Computed values

wurtzite ZnO (space group P63mc), vacancy of Zn, charge -1, spin 1/2, about Cs symmetry, nucleus: Zn with 4 O at 1.96 to 1.98 Å, 4.82 Å from the atom with the most spin, mean of 2 alike; hybrid DFT (HSE06) (remark: the isotropic part lacks core polarization); smallest-magnitude principal value of the ⁶⁷Zn hyperfine tensor: -1.05 MHz; middle ⁶⁷Zn A-tensor principal value (ordered by magnitude): -1.86 MHz; ⁶⁷Zn HFC tensor eigenvalue of greatest magnitude: -2.04 MHz